Simulation summary

1. LiNbO3-type magnesium titanate (R3c, No. 161), +1.5% axial strain in the [1-100] direction: MGGAC hole effective mass (harmonic mean over directions) 2.074 mₑ
2. KHgTlCl6 (P312, No. 149): HSE12s (remark: doubtful) hole effective mass (harmonic mean over directions) 3.225 mₑ
3. carbon dioxide (Pbcn, No. 60), under 6 GPa pressure: HSE06+D3(BJ) (remark: doubtful) hole effective mass (harmonic mean over directions) 2.035 mₑ
4. RbAlPH (P6_3mc, No. 186): PBEsol hole effective mass (harmonic mean over directions) 0.904 mₑ
5. magnesium tantalate (P4_2/mnm, No. 136): r²SCAN hole effective mass (harmonic mean over directions) 1.966 mₑ
6. SrHfSn2O6 (F-43m, No. 216): HSE06 (remark: doubtful) hole effective mass (harmonic mean over directions) 0.956 mₑ
7. wurtzite-derived zinc silicon nitride, [001]–[100] shear strain: +1.5%: MS-B86bl hole effective mass (harmonic mean over directions) 1.129 mₑ
8. K4CdAs2 (R-3m, No. 166): PBEsol hole effective mass (harmonic mean over directions) 1.884 mₑ, arithmetic mean of the Voigt and Reuss shear moduli 7.81 GPa, Young's modulus (Voigt–Reuss–Hill average) 20.12 GPa, c11 28.53 GPa, c12 9.21 GPa